Calculations on Mg₅Ta₄O₁₅ (P1) with GGA-PBEsol yield an incompressibility of 167 GPa. With HSE06 hybrid DFT, we obtain for Nd₂GaAlO₆ (P2₁/c) a static dielectric constant κ of 19.9. With r2SCAN meta-GGA, we obtain for half-Heusler LiZnAs an average volume per atom of 17.2 Å³ per atom. Calculations on LiCdAl₃As₄ (P4̄3m) with r²SCAN+rVV10 yield an average volume per atom of 22.0 Å³ per atom. Calculations on Cs₂Rb₂CaIn₂As₄ (Pccm) with r²SCAN+rVV10 yield a calculated bandgap of 0.98 eV. With r2SCAN meta-GGA, we obtain for TaPt9Sn2 (P-3m1) an average volume per atom of 16.1 Å³ per atom. Calculations on Mo₂₆Sb (Im3̄m) with r2SCAN meta-GGA yield an incompressibility of 264 GPa. With r²SCAN+rVV10, we obtain for KBiTeS (P2₁/m) a magnetization M of 0.00 Bohr magnetons per atom. With r2SCAN meta-GGA, we obtain for K₈Sr₈BiV₇O₃₂ (P1) a density of 3.94 g/cc, a decomposition energy ΔE_d (compound minus competing phases) of 17 meV per atom and an E_coh of 5.36 eV per atom. Calculations on the MgScHfN₃ (101̄) surface (C2/m) with r2SCAN meta-GGA yield a specific surface energy of 1.36 J m-2. With r2SCAN meta-GGA, we obtain for ReOsAlSi₂ (I4mm) a G of 167 GPa and a Young modulus of 409 GPa. With r²SCAN+U+rVV10, we obtain for Co9Ti3Si16B2O50 (P1) an average volume per atom of 16.2 Å³ per atom. Calculations on Hf₃S₄ (Cmmm) with r2SCAN meta-GGA yield a magnetization M of 0.00 Bohr magnetons per atom. With r2SCAN meta-GGA, we obtain for orthorhombic langbeinite-type K₂Ca₂(SO₄)₃ an incompressibility of 28 GPa. Calculations on ordered Mg₀.₈Zn₀.₂O (I4/m) with r²SCAN+rVV10 yield an average volume per atom of 9.3 Å³ per atom. With r2SCAN meta-GGA, we obtain for the Mn₂GeC (101̄1) surface (P6₃/mmc) a specific surface energy of 1.43 J m-2. With r2SCAN meta-GGA, we obtain for Rh₄CuZn₅ (P4/m) a G of 75 GPa and a Young modulus of 197 GPa. Calculations on the (120) surface of Pt2BP7F24 (Pm) with r²SCAN+rVV10 yield a specific surface energy of 0.10 J m-2. Calculations on Ba₈Pd₁₁ (R3̄m) with r2SCAN meta-GGA (remark: the magnetic order is undecided) yield a magnetization M of 0.07 Bohr magnetons per atom. With r2SCAN meta-GGA, we obtain for U₃Rh₄P₄ (Immm) an average volume per atom of 16.3 Å³ per atom. With r2SCAN meta-GGA, we obtain for Sc₄Hf₃Zr₂C₆N₂HF (R3m) an average volume per atom of 12.1 Å³ per atom. With HSE06 hybrid DFT, we obtain for KCa₂Ta₃O₁₀ (P1̄) a calculated bandgap of 4.28 eV. With r2SCAN meta-GGA, we obtain for Nb₈O (Fmmm) a G of 50 GPa and a Young modulus of 137 GPa. With band alignment in G0W0 (on r²SCAN's bands), we obtain for the (001) surface of LiZn8GaSe2S8 (P21) an ionisation potential of the most stable crystal face from one-shot GW of 7.16 eV and an E_vac − E_CBM (G_0W_0) of 3.78 eV.